C in Fd-3m, Mg on C's site next to a vacancy of C, charge -3, spin 1/2, about Ci symmetry, nucleus: C with 4 C at 1.53 to 1.55 Å, 2.42 Å from the atom with the most spin, mean of 4 alike by r²SCAN on HSE06 geometries (remark: in a test radical the isotropic part was over 25% off the all-electron value) -> ¹³C isotropic hyperfine parameter a$_{iso}$ 9.99 MHz, dipolar ¹³C hyperfine coupling constant T (A∥ = a$_{iso}$ + 2T) 1.81 MHz
3C-SiC in F-43m, Rh on Si's site, 3C polytype, charge 0, spin 1/2, about C3v symmetry, nucleus: C with 3 Si at 1.87 to 1.89 Å and 1 Rh at 1.99 Å, 1.99 Å from the atom with the most spin, mean of 3 alike by r²SCAN on HSE06 geometries (remark: in a test radical the isotropic part was over 25% off the all-electron value) -> ¹³C isotropic hyperfine parameter a$_{iso}$ -0.74 MHz, dipolar ¹³C hyperfine coupling constant T (A∥ = a$_{iso}$ + 2T) 3.16 MHz